Simulation summary

AuNiSn2 (No. 187), -3.6% biaxial strain in the (0001) plane
functional: MACE-MPA-0 (machine-learned potential)
volume: 20 Å³/atom

half-Heusler TaFeSb (No. 216)
functional: r2SCAN
bulk modulus B: 189 GPa